compound, case, theory, remark, initial-state gallium 1s core-electron binding energy minus its mean value in the film without defects [eV], "Ga 1s BE shift (initial state only, same atom, defective minus pristine) [eV]"
InGaZnO4 (amorphous), "Ga atom (with a share of the trapped electrons; neighbours O at 1.83, 1.86 and 1.87 Å; nearest metal In at 2.75 Å; 1.43 Å from the defect) at an O vacancy holding one H (charge -1; as H on metal; the missing O was bonded to 1 In, 1 Ga and 1 Zn; nearest metals Ga at 1.4 Å, In at 1.7 Å, Zn at 2.2 Å, Zn at 3.3 Å and In at 3.5 Å)", DFT (r2SCAN), "not checked against measurements; a learned potential made the glass; metals trap two of the electrons, and in HSE06 such forms are almost never as stable as charge +1; without the cell's charged background, about 0.2 eV higher per unit of positive charge; with the core hole its sign may differ", 0.04, 0.49